First-principles data

wurtzite aluminum nitride (space group P6<sub>3</sub>mc), nearest-neighbor N<sub>i</sub>–Hf<sub>Al</sub> pair, charge -2, Cs symmetry, local vibrational mode: the 2nd highest of 3, mostly of atoms other than the defect's N / DFT (r2SCAN) / mode localization by kinetic energy fraction on the more strongly participating of 2 N neighbors 2.31 Å from the defect's N 0.73 / kinetic energy distribution (KED) fraction for one aluminum atom in the vicinity of the defect 0.12 / mode kinetic energy fraction on the defect N 0.09 / fractional contribution to the mode kinetic energy from the lesser contributor of 2 nitrogen atoms 2.31 Å from the defect's nitrogen 0.03
wurtzite-structure AlN containing 16.7 at.% indium and 16.7 at.% yttrium relative to total cations, relaxed lattice parameters and positions (zero stress), one Al<sub>32</sub>In<sub>8</sub>Y<sub>8</sub>N<sub>48</sub> SQS, no configurational averaging / DFT-PBEsol (remark: not checked against measurements) / a 3.293 Å / unit-cell dimension along the c axis 5.209 Å
slab of Si<sub>0.5</sub>Ge<sub>0.5</sub>(100) with OH and H bonded to the Si and Ge atoms of each dimer, respectively, on alternating sides of the row, etch step (*Ge)(*GeH)(*Si)Si(OH) + HF(g) + H2O(g) → (*GeH)(*Si)SiF(OH) + *GeH + H2O(g) (HF breaking the Si-Ge back bond, with H2O as the proton's relay), silicon atom with starting bonds of 1.66 Å to oxygen, 2.36 Å to silicon and 2.39 and 2.47 Å to germanium, losing the 2.39 Å bond, 1.22 nm² simulation cell / r2SCAN+rVV10 (remark: one random arrangement of the alloy) / change in outward dipole moment per cell from the initial surface to the transition state -0.29 e Å / Hirshfeld charge on the reacting Ge atom at the transition state 0.03 e / Hirshfeld charge on the reacting Si atom at the transition state 0.23 e / Hirshfeld charge on the reacting F atom at the transition state -0.28 e / Hirshfeld charge on the reacting O atom at the transition state -0.22 e / outward dipole difference per cell, μ<sub>final</sub> − μ<sub>initial</sub>, between the surfaces after and before the step, with any gaseous product desorbed -0.08 e Å
the reaction CHNH* → CNH* + H* on Al-terminated Al3Ti(110) / harmonic transition-state theory on rev-vdW-DF2 (remark: this method missed its lab check on barriers) / base-10 logarithm of the forward reaction rate constant in s⁻¹ at 200 °C 4.7 / base-10 logarithm of the forward reaction rate constant in s⁻¹ at 300 °C 6.3 / base-10 logarithm of the forward reaction rate constant in s⁻¹ at 400 °C 7.4 / base-10 logarithm of the per-site reverse rate constant in s⁻¹ at 300 °C and unit coverages 9.9
first transition state in the aqueous cleavage of the Si-O bond of SiF3-OGe(OH)3 (a cluster model of SiGe's oxide) by HF, 3 further explicit waters, etchant at 1 mol/L, associative path; at this point: Si-F forms / ωB97M-V/SMD//B3LYP-D4 / Si-O WBO (bond to leaving group) 0.81 / charge of the central Si in Knizia's intrinsic atomic orbital scheme 2.10 e / intrinsic atomic orbital (IAO) charge of the departing oxygen -0.98 e / Wiberg index for the partially formed Si-F bond 0.11
Ir(111) with Pd in a quarter of its top layer / r2SCAN+rVV10 (remark: the added element's arrangement is assumed) / d-band centroid of outermost-layer Ir measured from the Fermi level -2.21 eV / d-band centroid of outermost-layer Pd measured from the Fermi level -2.71 eV
a-In-Zn-O (cation ratio In:Zn = 1:3), O atom (bonded to 1 In and 4 Zn at 1.96 to 2.44 Å), melt-quench model no. 2, without defects / DFT (r2SCAN) (remark: such values missed their lab check; a learned potential made the glass) / ¹⁷O quadrupole coupling C_Q (eQV_zz/h) -1.90 MHz / electric-field-gradient (EFG) asymmetry η 0.63
HBr/t-MoSi<sub>2</sub>(112) (Si-terminated) / detailed balance with unit sticking on r2SCAN+rVV10//rev-vdW-DF2 (remark: the same calculation in rev-vdW-DF2 missed its lab check on binding energies) / log10 of the desorption rate constant in s⁻¹ at 200 °C 11.3 / log10 of the desorption rate constant in s⁻¹ at 300 °C 11.7 / log10 of the desorption rate constant in s⁻¹ at 400 °C 12.0